Simulation summary

1. RuIn$_{3}$ (space group P4$_{2}$/mnm): HSE06 calculated energy band gap 0.6 eV
2. C$_{3}$F$_{3}$BrN$_{2}$S$_{3}$ (space group P2$_{1}$/m), on the lattice of C3H3BrN2S3: LDA calculated energy band gap 1.4 eV
3. Sc$_{2}$Te$_{3}$ (space group Fddd), +2.4% shear strain between [100] and [001]: PBEsol calculated energy band gap 0.0 eV
4. MnVRh$_{10}$ (space group Imm2): OFR2 (remark: not the ground state) calculated energy band gap 0.0 eV
5. La$_{4}$Zr$_{3}$ScBi$_{2}$Sb$_{2}$ (space group C2): HSE12s calculated energy band gap 0.0 eV
6. CsCuC$_{2}$ (space group P4/mmm): HSE06 calculated energy band gap 3.0 eV
7. MoRu2Ni (space group P4/mmm), +1.6% uniaxial strain along [100]: HSE12 calculated energy band gap 0.0 eV
8. orthorhombic EuCoRh4P2 (space group Immm): HSE06 calculated energy band gap 0.0 eV
9. In$_{4}$GaAlP$_{6}$ (space group Cm): PBEsol+D3 calculated energy band gap 0.9 eV
10. Ge$_{2}$Ga$_{2}$Te$_{5}$ (space group P$\bar{3}$m1), +1% biaxial strain in the (0001) plane, other dimensions held: rev-vdW-DF2 calculated energy band gap 0.0 eV
11. Hg$_{4}$SSe$_{2}$Te (space group P$\bar{4}$m2), on the lattice of Cd4SSe2Te: HSE06 (remark: doubtful: the k-mesh, or the interpolation on it, may be too coarse) calculated energy band gap 0.2 eV
12. MnAu$_{8}$Cu$_{2}$ (space group C2/m), -1.5% biaxial strain in the (100) plane: HSE06 calculated energy band gap 0.0 eV
13. InB$_{3}$N$_{3}$P (space group Amm2): HSEsol calculated energy band gap 0.0 eV
14. Co$_{2}$AuSn (space group P4/mmm), +2% biaxial strain in the (100) plane, other dimensions held: PBEsol+DMFT calculated energy band gap 0.0 eV
15. C$_{14}$H$_{4}$Te$_{12}$ (space group P$\bar{1}$): r2SCAN+D3(BJ) calculated energy band gap 0.4 eV
16. C2N2Se (space group Pbca): r2SCAN0 calculated energy band gap 5.6 eV
17. LiCuPb$_{2}$Cl$_{6}$ (space group R3): HSE06 calculated energy band gap 3.9 eV
18. Mg$_{2}$PtAl (space group P6$_{3}$/mmc): LDA calculated energy band gap 0.0 eV
19. Mn$_{2}$RuAuSb$_{2}$ (space group P$\bar{4}$m2): PBEsol+SOC calculated energy band gap 0.0 eV
20. C$_{4}$H$_{2}$N$_{4}$S$_{4}$ (space group C2/c), at 1.5 GPa: DD-RSH-CAM calculated energy band gap 5.7 eV
21. PbZn$_{5}$Te$_{6}$ (space group P3m1): r2SCAN calculated energy band gap 0.7 eV
22. La$_{2}$LuScO$_{6}$ (space group P$\bar{6}$m2): HSEsol calculated energy band gap 3.0 eV
23. Sc$_{4}$CdCu$_{2}$Zn (space group R$\bar{3}$m), -0.75% biaxial strain in the (0001) plane: HSEsol+SOC calculated energy band gap 0.0 eV
24. CO$_{2}$ (space group P4$_{2}$/mnm), at 2 GPa: HLE16 calculated energy band gap 8.0 eV
25. CdMg7S6Se2 (space group P3m1), +2% biaxial strain in the (0001) plane: HSEsol calculated energy band gap 3.3 eV
26. WNi4Al3 (space group I4/mmm), -1% uniaxial strain along [001]: HSE06 calculated energy band gap 0.0 eV
27. BaSn$_{2}$Te$_{3}$ (space group P$\bar{3}$m1), P3m1 order with 33% unlike pairs: HSE06 calculated energy band gap 1.0 eV
28. SrPdSn3 (space group I4mm): HSE06 calculated energy band gap 0.0 eV
29. SrCaCu$_{2}$O$_{4}$ (space group I4/mmm): r2SCAN calculated energy band gap 0.0 eV
30. rock-salt ZnO: HSEsol calculated energy band gap 2.6 eV; vs experiment: ZnO (phase not stated): band gap = 3.37 eV (direct, bulk, approximate)
31. TiWAl10 (space group P312), +1% biaxial strain in the (0001) plane: HSE06 calculated energy band gap 0.0 eV
32. Pd$_{2}$CuSn (space group Fm$\bar{3}$m): BEEF-vdW calculated energy band gap 0.0 eV